PBEsol on r2SCAN+rVV10 geometries predicts that a shorted FeCAP made of (001)-oriented Pca21 Hf0.5Zr0.5O2 and (111)-oriented, titanium-terminated TiN electrodes (8 cation planes thick, ordered alloy, rock-salt TiN strained to fit the film, abrupt single-domain model, polarization counted from cubic fluorite, polarized from bottom to top, with one added O atom between cation planes 3 and 4 from the bottom, one per 79 Å², neutral cell) (remark: not checked against measurements; the film became distorted at an interface) has a formation energy of the inserted oxygen atom relative to O2 at 0 K, uncorrected of -2.77 eV. RPBE on r2SCAN+rVV10 geometries predicts that an orthorhombic (Pca2_1) Hf0.5Zr0.5O2(001) ferroelectric capacitor with W(110) electrodes at zero bias (8 cation planes thick, ordered alloy, bcc W strained to fit the film, abrupt single-domain model, polarization counted from cubic fluorite, polarized from bottom to top, with one added O atom in the bottom electrode, one per 79 Å², neutral cell) (remark: not checked against measurements; the added atom left the layer that it was put in) has a formation energy of the inserted oxygen atom relative to O2 at 0 K, uncorrected of -0.08 eV. PBEsol with a finer k-mesh on r2SCAN+rVV10 geometries predicts that a shorted capacitor of polar (Pca21) Hf0.5Zr0.5O2 (001) between Mo(110) electrodes (8 cation planes thick, ordered alloy, bcc Mo strained to fit the film, abrupt single-domain model, polarization counted from cubic fluorite, polarized from bottom to top, with one added O atom between cation planes 3 and 4 from the bottom, one per 79 Å², neutral cell) (remark: not checked against measurements) has a formation energy of the inserted oxygen atom relative to O2 at 0 K, uncorrected of 1.29 eV.